Calculated properties

hybrid DFT (HSE06) predicts that In_{Si} in Hf3Ni4Ge2Si2 (space group No. 12) (1 in 6) has a density of states within about 0.4 eV of the Fermi energy of 0.267 states/eV per atom. DFT (r2SCAN) predicts that B_{C} in CaMo2Ge2C (space group No. 123) (1 in 4) has a density of states within about 0.4 eV of the Fermi energy of 0.426 states/eV per atom. hybrid DFT (HSE06) gives a neutral Co vacancy in MoCoGa (space group I4mm) (27-atom cell) a density of states within about 0.4 eV of the Fermi energy of 0.391 states/eV per atom, a degree of spin polarisation around E_F of -35.91 % and a highest spin magnetic moment among all atomic sites of 1.635 μ_B. r2SCAN+SOC gives Hg substituting for Zn in PdAu2Cu2Zn2 (space group C2/m) (1 in 8) a density of states within about 0.4 eV of the Fermi energy of 0.297 states/eV per atom. HSE06+D3(BJ) predicts that Cd_{Pt} (next to 3 Pt and 3 Te) in Pt2Te3 (space group No. 166) (1 in 16) has a density of states within about 0.4 eV of the Fermi energy of 0.235 states/eV per atom. optPBE-vdW predicts that a neutral Ni vacancy in UNi2P2 (space group I4/mmm) (25-atom cell) has a density of states within about 0.4 eV of the Fermi energy of 1.269 states/eV per atom, a degree of spin polarisation around E_F of 44.63 %, a total magnetic moment per cell of 8.446 μ_B and a highest spin magnetic moment among all atomic sites of 1.709 μ_B. DFT (r2SCAN) gives Cr4Ru8BeSn3 (space group No. 221) (remark: not the ground state) a density of states within about 0.4 eV of the Fermi energy of 0.758 states/eV per atom, a degree of spin polarisation around E_F of 50.78 %, a polycrystalline shear modulus in the Voigt-Reuss-Hill approximation of 104.2 GPa, a VRH-averaged elastic modulus E of 267.1 GPa, a highest zone-center phonon frequency of the computed cell of 345.0 cm^-1 and a highest spin magnetic moment among all atomic sites of 2.806 μ_B. hybrid DFT (HSE06) predicts that Ge_{Al} (site 2 of 2) in D022 NbAl3 (1 in 27) has a density of states within about 0.4 eV of the Fermi energy of 0.105 states/eV per atom. hybrid DFT (HSE06) gives substitutional vanadium on the Nb site (site 2 of 3) in Nb5SnGe2 (space group No. 69) (1 in 20) a density of states within about 0.4 eV of the Fermi energy of 0.352 states/eV per atom. r2SCAN+SOC predicts that a neutral Ga vacancy (site 2 of 2) in Sc9Ga3O2 (space group P-3m1) (28-atom cell) has a density of states within about 0.4 eV of the Fermi energy of 0.910 states/eV per atom. DFT (PBEsol) predicts that Ge_{Ta} in hexagonal Ta2N (space group No. 162) (5.56% Ge) has a density of states within about 0.4 eV of the Fermi energy of 0.354 states/eV per atom. DFT (r2SCAN) predicts that TiNb5Ge2 (space group No. 38) has a density of states within about 0.4 eV of the Fermi energy of 0.699 states/eV per atom and a ΔE_mix vs. Cmcm Ti3Ge and Cmcm Nb3Ge of 28.93 meV per atom. DFT (PBEsol) predicts that a neutral H interstitial in Pd7Cu3 (space group C2/m) (30-atom cell) has a density of states within about 0.4 eV of the Fermi energy of 0.992 states/eV per atom. hybrid DFT (HSE06) gives F_{i}^× in LuCu2O4 (space group No. 88) (28-atom cell) a density of states within about 0.4 eV of the Fermi energy of 0.084 states/eV per atom, a degree of spin polarisation around E_F of 100 %, a total magnetic moment per cell of 3 μ_B and a highest spin magnetic moment among all atomic sites of 0.588 μ_B. DFT (r2SCAN) gives Cd_{Al} in Zr6AlC4 (space group No. 11) (1 in 4) a density of states within about 0.4 eV of the Fermi energy of 0.349 states/eV per atom. SOGGA predicts that La2I5 (space group No. 11) has a density of states within about 0.4 eV of the Fermi energy of 0.527 states/eV per atom.